1. CdAl$_4$Sb$_4$S (No. 160): derived from a search for surface states (r2SCAN) (remark: may differ on a face or cut of like energy) share of the crystal's semilocal gap that the face keeps 100 %
2. Ag$_2$Te$_4$O$_{11}$ (No. 2): derived from a search for surface states (r2SCAN) share of the crystal's semilocal gap that the face keeps 98 %